Calculated properties

## Mo4GaSe4S4 (Cm), neutral Ga interstitial, 26-atom cell
PBEsol results
maximum displacement of a host atom from its unrelaxed position: 0.333 angstrom

## CdBaSbF (P4/nmm, #129), (1 0 0) facet, film 4.6 angstroms in thickness
PBE+D3(BJ) results
remark: doubtful: it includes the strain energy of another functional's geometry
surface energy σ: 0.6 J/m2

## AlAg (R-3m, #166)
r²SCAN+D4 results
DOS within ~0.4 eV of E$_F$: 0.314 states/eV per atom

## ZrTiGeSi3 (C2), (100) surface, 8.7 Å film
PBE results
remark: doubtful: it includes the strain energy of another functional's geometry
surface energy σ: 1.5 J/m2

## WC-type tantalum nitride
PBE results
DOS within ~0.4 eV of E$_F$: 0.055 states/eV per atom
Voigt–Reuss–Hill shear modulus: 240.9 GPa
Young's modulus (Voigt–Reuss–Hill average): 584.0 GPa
second-order elastic constant C$_{11}$: 635.5 GPa
second-order elastic constant C$_{12}$: 200.6 GPa
second-order elastic constant C$_{13}$: 142.8 GPa
lab value: TaN (ε, P-62m): Young's modulus 575.65 GPa (293 K)

## Sn$_3$S$_2$Se$_4$ (C2/m, #12), two-dimensional crystal, N = 2 layers
r²SCAN+D3(BJ) results
remark: doubtful
electron effective mass: 0.34 mₑ

## ReSTe (R3m, #160), two-dimensional crystal, 1L nanosheet
r²SCAN+rVV10+SOC results
remark: doubtful
electron work function: 4.8 eV

## Zn$_2$HgCd$_2$SeS$_4$ (Cm, #8)
PET-OMAD-S (machine-learned potential) results
bulk modulus K: 63 GPa

## Ti$_2$Hf$_2$CN$_3$ (R-3m, #166), P$_\text{N}$ defect (next to 3 Hf and 3 Ti), P doping level: 8.33%
PBEsol results
lattice parameter a: 3.143 angstrom
lattice constant c: 30.55 angstrom
average bond length at the dopant site (6 nearest neighbors): 2.361 angstrom
relative variation of the volume per atom: 3.345 %

## niobium(V) oxide (Nb$_2$O$_5$) (Pbam, #55)
r2SCAN results
formation enthalpy: -2.9 eV/atom
lab value: Nb2O5 (phase not stated): formation enthalpy -455.2 kcal/mol (298 K, combustion calorimetry)

## Au$_2$Cs$_2$I$_5$Cl (I4mm, #107)
PBEsol results
mass density: 5.774 g/cm3
mean nearest-neighbour distance: 2.893 angstrom
lattice parameter a: 8.140 angstrom
lattice constant c: 11.54 angstrom
mean nearest-neighbour distance of Cl: 2.352 angstrom
mean nearest-neighbour distance of I: 2.676 angstrom

## Al$_4$PAs$_2$Sb (Cmmm, #65)
PET-OMat-S (machine-learned potential) results
formation enthalpy: -0.2 eV/atom

## B19 PtTi, Ti$_\text{Pt}^{×}$ defect, 32-atom host supercell, Ti-rich regime
r2SCAN results
ΔE$_f$: 0.0 eV

## GaBSb2 (R3m), (11-20) surface, 8.0 Å film
PBEsol results
theoretical E$_{gap}$: 0.3 eV

## rock-salt SrO (Fm-3m)
TASK results
theoretical maximum gap around the Fermi energy: 4.986 eV
theoretical energy of the lowest unoccupied state relative to the highest occupied state: 4.986 eV
lab value: band gap 5.8 eV

## Al7PAs6 (R3m), neutral Al-on-As antisite (site 4 of 6), 56-atom cell
PBE0 results
remark: doubtful
net spin magnetic moment per cell: 2 Bohr magnetons